DFT results

Calculations on cubic magnesium telluride MgTe in Fm3̄m, #225 with PBE yield a Voigt–Reuss–Hill shear modulus of 30.88 GPa, an E_Hill of 75.88 GPa, a polycrystalline P-wave velocity of 4.306 km s⁻¹, an isotropic aggregate V_S of 2.554 km s⁻¹ and a Debye temperature Θ_D from the average sound velocity of 281.9 K. With PET-OMat-S (machine-learned potential), we obtain for trigonal Al₂InBAs₄ in P3m1, #156 a Voigt–Reuss–Hill shear modulus of 33.48 GPa, an E_Hill of 86.13 GPa, a C11 of 104.4 GPa, a C12 of 43.85 GPa, a C13 of 40.00 GPa and a C33 of 156.0 GPa. With MACE-MPA-0 (machine-learned potential), we obtain for rhombohedral indium gallium antimonide In₃Ga₂Sb₅ in R3m, #160 a Voigt–Reuss–Hill shear modulus of 19.99 GPa, an E_Hill of 52.06 GPa, a C11 of 75.88 GPa, a C12 of 29.86 GPa, a C13 of 24.88 GPa and a C33 of 83.93 GPa. Calculations on orthorhombic indium gallium aluminum antimonide InGa₂Al₂Sb₅ in Imm2, #44 with PBEsol yield a Voigt–Reuss–Hill shear modulus of 27.51 GPa and an E_Hill of 69.86 GPa. With SevenNet-0 (machine-learned potential), we obtain for monoclinic aluminum niobium oxide AlNbO₄ in P2₁/c, #14 a Voigt–Reuss–Hill shear modulus of 98.78 GPa and an E_Hill of 262.2 GPa. With r²SCAN+D4, we obtain for Al3BP4 in P-43m a Voigt–Reuss–Hill shear modulus of 65.10 GPa, an E_Hill of 161.8 GPa, a C11 of 167.3 GPa, a C12 of 73.27 GPa and a C44 of 80.96 GPa. With SevenNet-0 (machine-learned potential), we obtain for trigonal lanthanum bismuth scandium oxide LaBiSc₂O₆ in P3̄m1, #164 a Voigt–Reuss–Hill shear modulus of 51.86 GPa, an E_Hill of 138.8 GPa, a C11 of 211.6 GPa, a C12 of 126.2 GPa, a C13 of 105.0 GPa and a C33 of 193.3 GPa. Calculations on rock-salt BaSe with WC yield a Voigt–Reuss–Hill shear modulus of 23.12 GPa, an E_Hill of 58.22 GPa, a C11 of 94.66 GPa, a C12 of 13.05 GPa and a C44 of 15.50 GPa. With PET-OMat-S (machine-learned potential), we obtain for orthorhombic intermetallic Re₃Mn₃Pt₂ in Amm2, #38 a Voigt–Reuss–Hill shear modulus of 136.4 GPa and an E_Hill of 351.5 GPa. Calculations on tetragonal magnesium lead oxide MgPbO₂ in P4mm, #99 with PBE+D3(BJ) yield a Voigt–Reuss–Hill shear modulus of 17.56 GPa, an E_Hill of 45.57 GPa, a C11 of 120.3 GPa, a C12 of 93.77 GPa and a C13 of 16.56 GPa. With PET-OMAD-S (machine-learned potential), we obtain for rhombohedral Zn₂SeTe in R3̄m, #166 a Voigt–Reuss–Hill shear modulus of 26.51 GPa, an E_Hill of 69.86 GPa, a C11 of 95.75 GPa, a C12 of 41.98 GPa, a C13 of 51.83 GPa and a C33 of 92.77 GPa. With GFN1-xTB (tight binding), we obtain for SnSi5 in P3m1 a Voigt–Reuss–Hill shear modulus of 36.77 GPa, an E_Hill of 94.92 GPa, a C11 of 128.1 GPa, a C12 of 49.82 GPa, a C13 of 43.12 GPa and a C33 of 152.8 GPa. With PET-MAD-S 1.6 (machine-learned potential), we obtain for Au4Pb2P3Sb in Cm a Voigt–Reuss–Hill shear modulus of 19.27 GPa and an E_Hill of 52.65 GPa. Calculations on orthorhombic Cd₂Mg₂SeTe₃ in Pmmm, #47 with PET-OMat-S (machine-learned potential) yield a Voigt–Reuss–Hill shear modulus of 26.77 GPa, an E_Hill of 67.83 GPa, a ν_H of 0.267, a polycrystalline P-wave velocity of 3.831 km s⁻¹, an isotropic aggregate V_S of 2.160 km s⁻¹ and a Debye temperature Θ_D from the average sound velocity of 239.7 K. Calculations on tetragonal zirconium titanium niobium nitride ZrTi₃NbN₅ in I4mm, #107 with MACE-MPA-0 (machine-learned potential) yield a Voigt–Reuss–Hill shear modulus of 122.8 GPa, an E_Hill of 317.9 GPa, a C11 of 441.2 GPa, a C12 of 239.5 GPa, a C13 of 138.8 GPa and a C33 of 423.2 GPa. With SevenNet-l3i5 (machine-learned potential), we obtain for FeAsO3 in R3m (remark: not the ground state) a Voigt–Reuss–Hill shear modulus of 18.33 GPa, an E_Hill of 50.48 GPa, a highest zone-center phonon frequency of the computed cell of 715.1 cm⁻¹ and a ν_H of 0.377. Calculations on tetragonal ruthenium vanadium nickel silicide RuVNi₂Si₈ in P4/mmm, #123 with PET-OMat-S (machine-learned potential) yield a Voigt–Reuss–Hill shear modulus of 64.65 GPa, an E_Hill of 169.0 GPa, a C11 of 233.0 GPa, a C12 of 67.11 GPa, a C13 of 122.1 GPa and a C33 of 236.3 GPa. Calculations on trigonal yttrium scandium nitride YSc₂N₃ in P3̄m1, #164 with MACE-MPA-0+D3(BJ) (machine-learned potential) yield a Voigt–Reuss–Hill shear modulus of 152.1 GPa, an E_Hill of 359.8 GPa, a C11 of 382.9 GPa, a C12 of 87.21 GPa, a C13 of 89.20 GPa and a C33 of 403.4 GPa. With SevenNet-0 (machine-learned potential), we obtain for hexagonal Zn₂PBr in P6̄m2, #187 a Voigt–Reuss–Hill shear modulus of 16.75 GPa, an E_Hill of 45.54 GPa, a C11 of 71.20 GPa, a C12 of 54.76 GPa, a C13 of 33.95 GPa and a C33 of 99.05 GPa. Calculations on Ni3Ag3Sn2 in Pm with PET-OMat-S (machine-learned potential) yield a Voigt–Reuss–Hill shear modulus of 28.63 GPa and an E_Hill of 78.35 GPa. With PET-OMat-S (machine-learned potential), we obtain for cubic intermetallic InBi in F4̄3m, #216 a Voigt–Reuss–Hill shear modulus of 9.41 GPa, an E_Hill of 25.53 GPa, an energy relative to the P4/nmm phase of 11.50 meV atom⁻¹, a ν_H of 0.356, a polycrystalline P-wave velocity of 2.518 km s⁻¹ and an isotropic aggregate V_S of 1.189 km s⁻¹. With EAM (force field), we obtain for FeAu2Ni in P4/mmm (remark: not the ground state) a Voigt–Reuss–Hill shear modulus of 40.12 GPa, an E_Hill of 110.4 GPa, a C11 of 198.6 GPa, a C12 of 134.0 GPa, a C13 of 135.7 GPa and a C33 of 149.5 GPa. Calculations on monoclinic SnHfS₂Se₂ in Pm, #6 with PET-OMAD-S+D3(BJ) (machine-learned potential) yield a Voigt–Reuss–Hill shear modulus of 24.84 GPa, an E_Hill of 62.40 GPa and a ν_H of 0.256. With SevenNet-l3i5 (machine-learned potential), we obtain for rhombohedral intermetallic Ti₃TaCo₈ in R3m, #160 a Voigt–Reuss–Hill shear modulus of 66.64 GPa, an E_Hill of 178.8 GPa, a C11 of 283.0 GPa, a C12 of 140.1 GPa, a C13 of 136.6 GPa and a C33 of 304.5 GPa. Calculations on tetragonal gallium aluminum arsenide Ga₃AlAs₄ in P4̄m2, #115 with r2SCAN yield a Voigt–Reuss–Hill shear modulus of 47.01 GPa, an E_Hill of 116.2 GPa, a ν_H of 0.236, a H_V (empirical estimate) of 7.098 GPa and a polycrystalline P-wave velocity of 5.281 km s⁻¹. Calculations on In3P2Sb in I-4m2 with WC yield a Voigt–Reuss–Hill shear modulus of 25.93 GPa, an E_Hill of 67.60 GPa, a C11 of 97.98 GPa, a C12 of 29.94 GPa, a C13 of 45.23 GPa and a C33 of 79.93 GPa. With PET-OMat-S (machine-learned potential), we obtain for orthorhombic tantalum tungsten molybdenum phosphide TaW₂MoP₄ in Amm2, #38 a Voigt–Reuss–Hill shear modulus of 134.1 GPa, an E_Hill of 332.5 GPa, a ν_H of 0.240, a polycrystalline P-wave velocity of 6.052 km s⁻¹, an isotropic aggregate V_S of 3.540 km s⁻¹ and a Debye temperature Θ_D from the average sound velocity of 474.9 K. Calculations on rhombohedral Si₅C₃Ge₂ in R3m, #160 with MACE-MPA-0 (machine-learned potential) yield a Voigt–Reuss–Hill shear modulus of 41.68 GPa, an E_Hill of 110.2 GPa, a C11 of 139.6 GPa, a C12 of 55.00 GPa, a C13 of 85.25 GPa and a C33 of 254.0 GPa. With PET-OMAD-S+D3(BJ) (machine-learned potential), we obtain for monoclinic BiSbSeTe₂ in C2/m, #12 a Voigt–Reuss–Hill shear modulus of 21.29 GPa, an E_Hill of 55.17 GPa and a ν_H of 0.296. With SevenNet-l3i5 (machine-learned potential), we obtain for rhombohedral ZnMgSi₂O₆ in R3, #146 a Voigt–Reuss–Hill shear modulus of 91.57 GPa, an E_Hill of 235.9 GPa, a C11 of 398.2 GPa, a C12 of 151.4 GPa, a C13 of 74.03 GPa and a C33 of 308.9 GPa. With PET-MAD-S 1.6 (machine-learned potential), we obtain for monoclinic intermetallic Au₃CuIn₄ in P2/m, #10 (remark: doubtful: it relaxed to a cell whose proportions differ from the given one's by over 8%) a Voigt–Reuss–Hill shear modulus of 19.37 GPa, an E_Hill of 52.96 GPa, a ν_H of 0.367, a polycrystalline P-wave velocity of 2.908 km s⁻¹, an isotropic aggregate V_S of 1.333 km s⁻¹ and a Debye temperature Θ_D from the average sound velocity of 161.6 K. Calculations on tetragonal Zn₄GeSiO₈ in I4̄, #82 with MACE-MPA-0 (machine-learned potential) yield a Voigt–Reuss–Hill shear modulus of 40.95 GPa, an E_Hill of 110.5 GPa, a C11 of 152.7 GPa, a C12 of 105.3 GPa, a C13 of 106.1 GPa and a C33 of 164.1 GPa.